First-principles data

Within r2SCAN, monoclinic U2Re2C3 [No. 12] is found to have a formation energy from the elements of -0.18 eV/atom.
tetragonal La2MgIr3P4 [No. 115] was studied in r2SCAN, where its ε′(633 nm) equals 2.6 and its imaginary part of the dielectric function at 633 nm equals 9.6.